| formula | space group | method | result |
|---|---|---|---|
| hexagonal Y4C2BiSb | P-6m2 | DFT-r2SCAN | NN Y–C separation 2.50 Å; NN Y–Sb separation 3.20 Å; NN Y–Bi separation 3.33 Å |
| monoclinic K2Ag2SnS4 | P2/c | r2SCAN+rVV10 | average atomic basin volume of potassium from Bader analysis 21.3 Å³; average atomic basin volume of silver from Bader analysis 21.3 Å³; average atomic basin volume of tin from Bader analysis 17.5 Å³; average atomic basin volume of sulfur from Bader analysis 29.9 Å³ |
| triclinic Li7MoO6 | P1 | r2SCAN+U | effective mass of holes at an angle of 5° to [101] 2.8 mₑ; hole effective mass mh* at 11° from the b* axis 22 mₑ |
| Pd3Pt2Ag | P4/mmm | DFT-r2SCAN | ⟨ε2^inter⟩ (800–2500 nm) 56 |
| tetragonal Hf4CoGa | I422 | DFT-r2SCAN | mean atomic volume 18.7 Å^3/atom |
| orthorhombic TmPdGa | Pnma | DFT-r2SCAN | imaginary part of the dielectric constant due to interband transitions at 3 eV 9.0; imaginary part of the dielectric constant due to interband transitions at 5 eV 7.4 |
| C18H32CuN2O16 | P-1 | r2SCAN+rVV10 | size of the Cu NMR quadrupolar coupling CQ 92.1 MHz; highest ν_NQR(Cu) 46.1 MHz |
| orthorhombic Cs2WO4 | Pnma | DFT-r2SCAN | hole eff. mass (a direction) 7.0 mₑ; hole mass along the b-axis 22 mₑ |